{"compound": "rhombohedral Ga6CuIrBa2", "space_group": "R-3m, #166", "method": "r2SCAN meta-GGA", "plasma frequency [eV]": 2.92, "rms Fermi velocity [×10⁵ m/s]": 4.07, "resistivity times mean free path [×10⁻¹⁶ Ω m²]": 25.2, "lowest plasma frequency [eV]": 2.79, "highest plasma frequency [eV]": 3.16, "resistivity times mean free path along best axis [×10⁻¹⁶ Ω m²]": 22.6}
{"compound": "hexagonal Ga2Ce", "space_group": "P6/mmm, #191", "method": "r2SCAN meta-GGA", "electrons per atom (filled shells, Ga 4p)": 2.2, "band centre from the Fermi level (filled shells, Ga 4p) [eV]": -2.32}
{"compound": "Ti5Ir6Zn", "space_group": "Immm", "method": "r2SCAN meta-GGA", "field gradient Vzz (Zn) [×10²¹ V/m²]": -0.70, "field gradient's asymmetry (Zn)": 0.46, "quadrupole coupling size (Zn) [MHz]": 2.06, "highest NQR line (Zn) [MHz]": 0.594}
{"compound": "rhombohedral Nb6TaGe", "space_group": "R-3m, #166", "method": "r2SCAN meta-GGA", "shear modulus [GPa]": 45.1, "Young's modulus [GPa]": 125, "Poisson ratio": 0.38, "density [g/cm³]": 9.56, "hydrostatic bulk modulus [GPa]": 179, "universal anisotropy index": 0.96}
{"compound": "trigonal Ru8Ca3SrBa12O36", "space_group": "P-3m1, #164", "method": "r2SCAN meta-GGA", "distance to the next valence band of its spin [eV]": 0.04}
{"compound": "tetragonal PtRhV2H", "space_group": "P4/mmm, #123", "method": "r2SCAN meta-GGA", "field gradient Vzz (H) [×10²¹ V/m²]": -0.32, "field gradient's asymmetry (H)": 0.00, "quadrupole coupling size (H) [MHz]": 0.022, "highest NQR line (H) [MHz]": 0.016}
{"compound": "orthorhombic basic copper iodate", "space_group": "Pnma, #62", "method": "r²SCAN+rVV10", "electrons per atom (filled shells, Cu 3d)": 9.2, "band centre from the valence band top (filled shells, Cu 3d) [eV]": -1.83, "electrons per atom (filled shells, H 1s)": 0.3, "band centre from the valence band top (filled shells, H 1s) [eV]": -6.80, "electrons per atom (filled shells, I 5p)": 2.2, "band centre from the valence band top (filled shells, I 5p) [eV]": -5.74}
{"compound": "orthorhombic Al5Zn3Ca2", "space_group": "Ibam, #72", "method": "r2SCAN meta-GGA", "nearest neighbours (Zn–Al) [Å]": 2.50, "nearest neighbours (Ca–Al) [Å]": 3.17}
{"compound": "monoclinic Cu3KSe2", "space_group": "C2/m, #12", "method": "r2SCAN meta-GGA", "electrons per atom (filled shells, K 3p)": 6.0, "band centre from the valence band top (filled shells, K 3p) [eV]": -14.93, "electrons per atom (filled shells, Cu 3d)": 9.8, "band centre from the valence band top (filled shells, Cu 3d) [eV]": -2.54, "electrons per atom (filled shells, Se 4p)": 5.0, "band centre from the valence band top (filled shells, Se 4p) [eV]": -3.83}
{"compound": "Mg7Al3", "space_group": "C2/m", "method": "r2SCAN meta-GGA", "reflectance (450 nm) [%]": 87, "reflectance (550 nm) [%]": 86, "reflectance (633 nm) [%]": 85, "reflectance (650 nm) [%]": 85}
{"compound": "rhombohedral In2Mg3", "space_group": "R-3m, #166", "method": "r2SCAN meta-GGA", "mean Bader charge (Mg) [e]": 0.91, "mean Bader charge (In) [e]": -1.37}
{"compound": "PN4H8At", "space_group": "P4/nbm", "method": "r²SCAN+rVV10", "volume [Å³/atom]": 12.6}
{"compound": "tetragonal Sn2InI5", "space_group": "I4/mcm, #140", "method": "r²SCAN+rVV10", "volume [Å³/atom]": 36.6}
{"compound": "orthorhombic Pd3Ca2As5", "space_group": "Ibam, #72", "method": "r2SCAN meta-GGA", "volume [Å³/atom]": 19.8}
{"compound": "tetragonal PtIr3Sr2Sb4", "space_group": "P-4m2, #115", "method": "r2SCAN meta-GGA", "mean Bader basin volume (Sr) [Å³]": 18.5, "mean Bader basin volume (Ir) [Å³]": 25.3, "mean Bader basin volume (Pt) [Å³]": 24.3, "mean Bader basin volume (Sb) [Å³]": 21.9}
{"compound": "tetragonal IrMgLaGe2", "space_group": "I-4m2, #119", "method": "r2SCAN meta-GGA", "quadrupole coupling size (Mg) [MHz]": 1.85, "highest NQR line (Mg) [MHz]": 0.554, "field gradient Vzz (Ge) [×10²¹ V/m²]": 7.71, "field gradient's asymmetry (Ge)": 0.78, "quadrupole coupling size (Ge) [MHz]": 36.5, "highest NQR line (Ge) [MHz]": 5.77}